First-principles data

compound	space group	system	theory	remark	result
amorphous InGaZnO_x (In/Ga/Zn molar ratio 2/3/1)	-	In atom (bonded to 5 O; 3.19 Å from the defect) at an O vacancy (charge +2; the missing O was bonded to 2 In, 1 Ga and 1 Zn; nearest metals In at 2.1 Å, Ga at 2.2 Å, In at 2.3 Å, Zn at 2.6 Å and In at 3.2 Å)	r2SCAN	such values missed their lab check, which had only other elements; a learned potential made the glass	quadrupole coupling C_Q of ¹¹⁵In 243 MHz; field-gradient asymmetry η 0.44
the reaction CH3N(CH3)CHCH2* → N(CH3)2* + CH2CH* on Ni/Si-terminated NiSi(010) (axes b < a < c)	-	-	harmonic transition-state theory on rev-vdW-DF2	this method missed its lab check on barriers	log10 of the forward rate constant in s⁻¹ (200 °C) 5.5; log10 of the forward rate constant in s⁻¹ (300 °C) 6.9; log10 of the forward rate constant in s⁻¹ (400 °C) 8.0; log10 of the backward rate constant in s⁻¹ (300 °C, per site at unit coverages) 2.1; log10 of the reaction probability per collision from the gas (300 °C) 0.0
gaseous TiMeF3	-	name: trifluoro(methyl)titanium	binary-encounter-Bethe (BEB) theory on G0W0 levels//ωB97X-D3(BJ)	not checked against measurements	total electron-impact ionization cross section at 100 eV 9.69 Å²; total electron-impact ionization cross section at 200 eV 8.59 Å²; total electron-impact ionization cross section at 500 eV 5.53 Å²; total electron-impact ionization cross section at 1000 eV 3.49 Å²
IrO2	P42/mnm	B trapped at a vacancy of Ir, B next to 3 O	r2SCAN	-	shortest B-O distance 1.39 Å; distance of B from the nearest ideal Ir site (a vacated one) 0.99 Å
unpassivated Ge(100) reconstructed into asymmetric dimers with p(2×2) periodicity	-	band of the skeletal bend at N bonded to two C, Ge and Hf (mixed with the Ge-N stretch of N bonded to two C, Ge and Hf; skeletal bend at Hf bonded to two Ge and three N; the 2nd highest in wavenumber of 3 such; 3 modes per cell) at the reacting site after the step Hf(NEtMe)4 → Hf(NEtMe)3* + NEtMe*, slab model with a cell area of 1.3 nm²	r2SCAN+rVV10	the product may have lower forms	harmonic wavenumber (intensity-weighted mean) 472 cm-1; harmonic wavenumber with D in place of H 426 cm-1
nickel monoaluminide (NiAl)	Pm-3m, no. 221	compressed along the [100] axis, cell otherwise free to relax	r2SCAN	past the first instability in r2SCAN	true compressive stress (at 10% compressive strain) 20.8 GPa
amorphous In-Ga-Zn oxide (In:Ga:Zn = 1:4:1)	-	Zn atom (with a share of the trapped electrons; neighbours O at 1.98, 2.00 and 2.12 Å; nearest metal Ga at 2.47 Å; 1.71 Å from the defect) at an O vacancy (charge 0; the missing O was bonded to 1 In, 2 Ga and 1 Zn; nearest metals Ga at 1.5 Å, Zn at 1.7 Å, Ga at 2.3 Å, In at 2.3 Å and Ga at 3.5 Å)	LAK ΔSCF on r2SCAN geometries	not checked against measurements; a learned potential made the glass	core-level Zn 2p binding-energy shift (relative to its element's mean in the defect-free film) -0.37 eV
wurtzite ZnS with Cd on 50% of the cation sites	-	stress-free, one quasi-random Zn24Cd24S48 cell, single domain	PBEsol	not checked against measurements; uncertain, as one strain is very soft	piezoelectric constant d33 4.9 pm/V; piezoelectric constant d31 -2.7 pm/V; piezoelectric constant d15 -7.1 pm/V
BAs (F-43m) with Zn on 3.12% of the B sites (1.1×10²¹ cm⁻³)	-	periodic array of neutral dopants, at the undoped r2SCAN lattice	r2SCAN	the same calculation in HSE06 missed its lab check	change from spin-orbit coupling in the optical effective mass (undoped host with as many holes in rigid bands) 10 %
the aqueous equilibrium [In(C3H2O4)2(H2O)2]⁻ + C3H2O4²⁻ ⇌ [In(C3H2O4)3]³⁻ + 2 H2O	-	ligand, in any protonation state: malonate	r2SCAN-D4/SMD//B3LYP-D4 with no outer waters	the same calculation in ωB97M-V/SMD missed its lab check; the method's mean absolute error on like measurements is 10.1 log units; a structure keeps a stray imaginary mode	log10 of the binding constant at 25 °C 11.8
bare monoclinic ZrO2(-111)	-	Cl atom (bonded to Si; 3.8 Å above the adsorbate-free surface's top heavy atom) of intact adsorbed SiCl4, coverage 0.75 per nm²	r2SCAN on r2SCAN+rVV10 geometries	at best metastable, as a reacted form is lower	Bader charge of Cl (ground state) -0.72 e; Bader charge of Cl (with the core hole, counting its charge) 0.03 e; adsorbate's gain of Bader electrons with the core hole (which overstates the charge transfer) 0.15
the aqueous equilibrium [Ca(C6H6O7)(H2O)5] ⇌ [Ca(C6H5O7)(H2O)5]⁻ + H⁺	-	ligand, in any protonation state: citrate	r2SCAN-D4/SMD//B3LYP-D4 with no outer waters and a literature proton hydration energy	the same calculation in ωB97M-V/SMD missed its lab check; the method's mean absolute error on like measurements is 4.0 log units	pKa at 25 °C 7.2
near-interface Si dangling bond with three C back-bonds at Al2O3/4H-SiC(0001)	-	0.8 Å into the 4H-SiC from interface 1, the Si face, (0001), of 4H-SiC against Al2O3, total charge 0, reaction: Si• + NH3 → Si-NH2 + H	r2SCAN+rVV10	one path at one site in one model; an end point may not be fully relaxed; not checked against measurements	energy of the final state relative to the neutral dangling bond alone and NH3 in the gas -0.70 eV
amorphous ternary oxide containing indium and zinc in a mole ratio of 5 to 1	-	In atom (bonded to 5 O at 2.08 to 2.22 Å), quenched sample no. 4, free of defects	HSE06 on r2SCAN geometries	such values missed their lab check, which had only other elements; a learned potential made the glass	quadrupole coupling C_Q of ¹¹⁵In 241 MHz
Rh(CO)4 adsorbed on Rh(111) precovered with 6.0 CO per nm²	-	1.01 nm² cell	r2SCAN+rVV10//rev-vdW-DF2	the same calculation in rev-vdW-DF2 missed its lab check on clean surfaces; a ligand is bound by another atom than usual; the layer rearranges into a higher form than its reference, and a lower one may exist; the slab's lower magnetic state isn't used	formation energy (against Rh(s), CH4(g), H2O(g) and H2(g)) 5.69 eV; change in adsorption energy from the clean surface (positive if weaker) 0.55 eV
the reaction Ru(CH2CHCHCH2)(PhEt)* → Ru(PhEt)* + CH2CHCHCH2* on Ru(0001) precovered with 7.5 NH per nm²	-	1.59 nm² cell, PhEt: ethylbenzene	harmonic transition-state theory on r2SCAN+rVV10//rev-vdW-DF2	the same calculation in rev-vdW-DF2 missed its lab check on clean surfaces' barriers; an adsorbate's ring lies on the surface, and has nearly left its metal; the layer has a lower arrangement that the search missed; the barrier may be far too high, as the path may not begin at the reactant's lowest pose; a lower path may have been missed; only an estimate, as no saddle converged; may be too fast, as any rise to the separated fragments isn't counted	log10 of the forward rate constant in s⁻¹ (200 °C) -5.3; log10 of the forward rate constant in s⁻¹ (300 °C) -1.5; log10 of the forward rate constant in s⁻¹ (400 °C) 1.1
alpha-quartz SiO2	P3221	N on O's site next to interstitial Li, charge -1, spin 1/2, about C1 symmetry, nucleus: O with 2 Si at 1.62 to 1.71 Å, 1.71 Å from the atom with the most spin	HSE06	this charge is never the stable one	net p spin on the atom (in its PAW sphere) 0.101 electrons
bare TiN(100)	-	surface N atom (bonded to 5 Ti, and to Zr of the adsorbate; 0.1 Å above the adsorbate-free surface's top heavy atom) beside the adsorbed product of the step Zr(NEtMe)4 → Zr(NEtMe)3* + NEtMe*, coverage 0.86 per nm²	r2SCAN+rVV10	the product may have lower forms	shortest bond length N-Ti 2.12 Å; longest bond length N-Ti 2.22 Å; bond length N-Zr (to the adsorbate) 2.12 Å
bare Al(111) surface	-	ordered monolayer of the amine C4H11N (R-NH2 → RNH2*, R = butyl), 4.15 molecules/nm², 2 per cell	rev-vdW-DF2	this kind of calculation missed its lab check; such tilts were far too large	mean tilt of the tails from the surface normal 10.5 degrees
(0001) GaN capped with Al2O3	-	N atom (bonded to 1 N at 1.26 Å and 2 Ga at 2.02 to 2.08 Å; 1.6 Å from the defect's centre; 5.7 Å into the GaN from the interface at the N face (000-1) of GaN) at a Ga vacancy (charge +3; 4.2 Å into the GaN from the interface at the N face (000-1) of GaN) in a stack	HSE06	one small model of the interface; the glass has partly ordered; atoms move off their sites	intrinsic-atomic-orbital (IAO) charge of N (ground state) -0.36 e
amorphous Ga2O3	-	O atom (bonded to 3 Ga; 3.84 Å from the defect) at an O vacancy holding one H (charge +1; as H on metal; the missing O was bonded to 3 Ga; nearest metals Ga at 1.9 Å, Ga at 2.2 Å, Ga at 2.6 Å, Ga at 2.7 Å and Ga at 2.9 Å)	HSE06 on r2SCAN geometries	such values missed their lab check; a learned potential made the glass	quadrupole coupling C_Q of ¹⁷O 5.43 MHz
polar orthorhombic (Pca21) HfO2 with Gd on 6.25% of the cation sites and compensating vacancies on 1.56% of the O sites	-	(111) film at -3% biaxial strain, one quasi-random Hf30Gd2O63 cell, uniform polarization reversal through the tetragonal structure	r2SCAN+rVV10	4f levels left out	volume per cation site (at the transition state) 32.93 Å³; computed band gap (at the transition state) 4.11 eV
cubic gallium arsenide	-	Na-for-Ga substitution, μ_tot(q = 0) = 0 μB, μ_tot(q = -1) = 1 μB	HISS	the spin is unsure; may be a broken-symmetry spin state; from an extrapolated curve; such barriers missed their lab check, and real ones can be far lower	classical capture barrier from the configuration-coordinate curves (hole capture at charge -1) 0.00 eV; Marcus capture barrier (hole capture at charge -1) 0.00 eV
monoclinic hafnium oxide	-	Cu at an interstitial site paired with a N-for-O substitution, charge -1, spin 1/2, on the O site with 4 Hf at a mean 2.20 Å, about C1 symmetry, nucleus: Cu with 3 O at 1.97 to 2.24 Å, 1 N at 2.11 Å and 6 Hf at 2.63 to 2.82 Å, part of the defect and with the most spin	HSE06	transition-metal guests' couplings missed their lab check; this charge is never the stable one	principal ⁶³Cu hyperfine value (smallest in size) 1598 MHz; principal ⁶³Cu hyperfine value (middle in size) 1646 MHz; principal ⁶³Cu hyperfine value (largest in size) 1764 MHz; core-polarization part of the isotropic ⁶³Cu hyperfine coupling 6.95 MHz